an extra Na atom in hydrogenated amorphous silicon, with 10% H, charge +1, mean over cells; PBEsol on r2SCAN geometries (remark: not checked against measurements; a learned potential made the glass; a saddle is unconfirmed); energy barrier to migrate 10 Å from the most stable site: 1.72 eV
an extra Zn atom in organosilicate glass (SiCOH) with one methyl group to three Si, charge 0, mean over cells; DD-PBE0 on r2SCAN geometries (remark: not checked against measurements; the glass is a bond-switching model); energy barrier to migrate 10 Å from the most stable site: 0.74 eV
interstitial Ru solute atom in amorphous Si:H with c_H = 10 at.%, charge +1, mean over cells; HSE06 on r2SCAN geometries (remark: not checked against measurements; a learned potential made the glass; a saddle is unconfirmed; a lower path may be missing; an electronic state is unsure; charge or spin leaves the guest in some cells); energy barrier to migrate 10 Å from the most stable site: 2.16 eV
an extra Co atom in organosilicate glass (SiCOH) with two methyl groups to three Si, charge 0, mean over cells; r2SCAN (remark: not checked against measurements; the glass is a bond-switching model; charge or spin leaves the guest in some cells; an electronic state is unsure; a lower path may be missing; a saddle is unconfirmed); energy barrier to migrate 10 Å from the most stable site: 1.99 eV
interstitial Cu atom in fluorinated silicate glass (SiOF) containing 7% F, charge +1, mean over cells; PBEsol on r2SCAN geometries (remark: not checked against measurements; the glass is a bond-switching model); energy barrier to migrate 10 Å from the most stable site: 0.63 eV
interstitial Ba atom in fluorinated silicate glass (SiOF) containing 7% F, charge +2, mean over cells; r2SCAN+rVV10 on r2SCAN geometries (remark: not checked against measurements; the glass is a bond-switching model); energy barrier to migrate 10 Å from the most stable site: 1.25 eV
Ru_i in amorphous HfSiO4, charge +2, mean over cells; HSE06 on r2SCAN geometries (remark: not checked against measurements; a learned potential made the glass); energy barrier to migrate 10 Å from the most stable site: 2.09 eV
Cu_i in amorphous SnO2, charge +2, mean over cells; HSE06 on r2SCAN geometries (remark: not checked against measurements; a learned potential made the glass); energy barrier to migrate 10 Å from the most stable site: 2.54 eV